Simulation summary

The reaction RuO4 → RuO4* (between the inhibitors) at a full inhibitor layer of 1-octanethiol (bound by OctSH → C8H17S* + ½ H2; 5.7 per nm²) on clean (0001) surface of ruthenium (supercell area 1.57 nm², p_gas = 10 Pa) was studied in transition-state theory on optB88-vdW//r2SCAN+rVV10 (remark: not checked against measurements; from a constrained structure, not a true saddle; the adsorbed precursor is ionized, so this holds only at about one per cell; the inhibitors move aside, over an unknown barrier; the top may be a constrained point on the way into the layer; with estimated vibrations), where its log₁₀ of the net reaction rate per surface site (s⁻¹) at 150 °C, side reactions ignored equals -2.4, its log₁₀ of the net reaction rate per surface site (s⁻¹) at 250 °C, side reactions ignored equals -1.8 and its log₁₀ of the net reaction rate per surface site (s⁻¹) at 350 °C, side reactions ignored equals -1.4.
The reaction HfCl4 → HfCl3* + Cl* on amorphous HfO2 with 6.7 F per nm² (1.19 nm² cell, gas at 10 Pa) was studied in transition-state theory on rev-vdW-DF2//r2SCAN+rVV10 (remark: this method missed its lab check on sticking probabilities; a lower path may exist; an unconfirmed saddle; includes a rearrangement of the surface; one patch of a glass that a learned potential made; the product can fall back, so it assumes a further step that takes 1 s; the saddle may be that of another motion; the slab has a lower form; with estimated vibrations), where its log₁₀ of the net reaction rate per surface site (s⁻¹) at 150 °C, side reactions ignored equals 0.1, its log₁₀ of the net reaction rate per surface site (s⁻¹) at 250 °C, side reactions ignored equals -0.9, its log₁₀ of the net reaction rate per surface site (s⁻¹) at 350 °C, side reactions ignored equals -2.9 and its log₁₀ of the net reaction rate per surface site (s⁻¹) at 450 °C, side reactions ignored equals -4.4.
Within HSE06-D3(BJ)//r2SCAN+rVV10, the reaction O-H* + Co(iPr-amd)2 → O-Co(iPr-amd)* + HiPr-amd (Co(iPr-amd)2 = bis(N,N'-diisopropylacetamidinato)cobalt) at a full inhibitor layer of (dimethylamino)trimethylsilane (bound by SiMe3(NMe2) + H* → SiC3H9* + C2H7N; 2.8 per nm²), less one molecule per cell, on amorphous SiO2 surface with an OH density of 4.1 nm⁻² (surface cell area 1.45 nm²) (remark: not checked against measurements; one patch of a glass that a learned potential made; the slab has a lower form) is found to have a transition-state level, with the zero of energy at the separated reactants of -0.33 eV, an activation barrier from the adsorbed state of 0.52 eV, a shift of the transition-state energy by the inhibitor, inhibited less uninhibited surface, each at its best site of 0.65 eV, an E(adsorbed products) − E(separated reactants) of -1.12 eV and a ΔEr for non-interacting reactants going to non-interacting products of -0.01 eV.
The reaction [C4H9S]* + Si2Cl6 → Cl* + [C4H9S]Si(SiCl3)Cl2 at a full inhibitor layer of butanethiol (bound by BuSH → C4H9S* + ½ H2; 6.1 per nm²) on clean (110) surface of tungsten (surface cell area 1.48 nm²) was studied in optB88-vdW//r2SCAN+rVV10 (remark: not checked against measurements; an inhibitor lifts off the surface, over an unknown barrier; from a constrained structure, not a true saddle), where its transition-state level, with the zero of energy at the separated reactants equals 2.95 eV and its activation barrier from the adsorbed state equals 3.44 eV.
The reaction AlHMe2 → C2H6Al* + H* (by C-H scission, on the surface's metal atoms; AlHMe2 = hydridodimethylaluminium) at a full inhibitor layer of aniline (bound by aniline → C6H6N* + ½ H2; 4.5 per nm²), less one molecule per cell, on clean TiN(100) (surface cell area 1.78 nm²) was studied in r2SCAN+rVV10, where its net Bader charge of the reacting Ti atom at the TS equals 1.90 e, its net Bader charge of the reacting C atom at the TS equals -1.06 e and its net Bader charge of the reacting H atom at the TS equals -0.23 e.
Within optB88-vdW//r2SCAN+rVV10, the reaction [C4H9S]* + SiH(NMe2)3 → NMe2* + [C4H9S]SiH(NMe2)2 (SiH(NMe2)3 = tris(dimethylamino)silane) at a full inhibitor layer of butanethiol (bound by BuSH → C4H9S* + ½ H2; 6.1 per nm²), less one molecule per cell, on bare Cu(111) (1.48 nm² cell) (remark: not checked against measurements; from a constrained structure, not a true saddle) is found to have a transition-state level, with the zero of energy at the separated reactants of 2.82 eV and an activation barrier from the adsorbed state of 3.54 eV.